DFT-r2SCAN gives Zr2Te3SeCl4 (Cm) (+3% shear strain between [100] and [010]) a frequency of the lowest Γ-point optical mode (negative values denote imaginary frequencies) of 54.49 cm^-1. TM predicts that YTiSe (P4/nmm) has an E_form of -1.1 eV/atom. DFT-r2SCAN gives NiZrHfS4 (Cm) (+1% biaxial strain in the (001) plane) a distance from hafnium to the furthest atom in its first coordination sphere of 2.905 Å and a lattice strain Δd/d_0 of the (001) planes of -0.545 %. PET-OMAD-S (machine-learned potential) gives SnZn4SiO8 (F-43m) a Hill shear modulus of 41.74 GPa, a Young's modulus (Voigt–Reuss–Hill average) of 115.7 GPa, an elastic stiffness coefficient c11 of 208.2 GPa, an elastic stiffness coefficient c12 of 149.1 GPa, an elastic stiffness coefficient c44 of 52.61 GPa and a Poisson's ratio (Voigt–Reuss–Hill average) of 0.386. SevenNet-0 (machine-learned potential) gives ZnCd2MgSO3 (Pm) (+1.6% uniaxial strain along [010], other dimensions held) (remark: without LO-TO splitting) a maximum zone-center phonon frequency (no LO-TO splitting) of 477 cm^-1. DFT-PBEsol gives Co4NiTa (F-43m) an elastic stiffness coefficient c44 of 102.1 GPa, a maximum local spin moment of 0.987 μ_B, a Poisson's ratio (Voigt–Reuss–Hill average) of 0.317, an isotropic aggregate V_P of 5.717 km/s, a transverse acoustic velocity v_T in polycrystalline form of 2.958 km/s and a Debye temperature (elastic) of 437.6 K. DFT (LDA) gives Ir2CaSiGe (I4mm) a N(E) within ~0.2 eV of E_F of 0.275 states/eV per atom. DFT-PBEsol predicts that CuAlTe2 (copper aluminum ditelluride) (R-3m) has an orientation-averaged ρλ product of 13.40 10⁻¹⁶ Ω m², a bulk resistivity × MFP, basal plane of 13.65 10⁻¹⁶ Ω m², a ρ_0λ along c of 12.92 10⁻¹⁶ Ω m², a Poisson's ratio (Voigt–Reuss–Hill average) of 0.313, an isotropic aggregate V_P of 4.188 km/s and a transverse acoustic velocity v_T in polycrystalline form of 2.184 km/s.